Simulation summary

barium plutonium molybdenum oxide Ba₄Pu₃MoO₁₂ (Im-3m, #229)
functional: DFT-r2SCAN
volume: 16.1 Å³/atom

MgCoCm₂O₆ (P2₁/c, #14)
functional: r2SCAN+U
volume: 11.2 Å³/atom

potassium silver iron fluoride K₂AgFeF₆ (R-3, #148)
functional: r2SCAN+U
volume: 15.4 Å³/atom

C₉H₁₁BrN₂O₃ (P-1, #2)
functional: r2SCAN+rVV10
volume: 9.6 Å³/atom